Ru(acac)2(CO)2 adsorbed on Ru/Si-terminated CsCl-type RuSi(110), acac: acetylacetonate / rev-vdW-DF2 / d_max(C-O) within the adsorbate: 1.47 Å